[r2SCAN] BaZrO3 [I4/mcm, tetragonal], carbon incorporated on the oxygen sublattice (6-fold site), 1 in every 24 substituted: substitution energy = 8.9 eV
[HISS] CsK2Br3 [Immm, orthorhombic], (010) slab, 10.3 Å slab: EA = 1.2 eV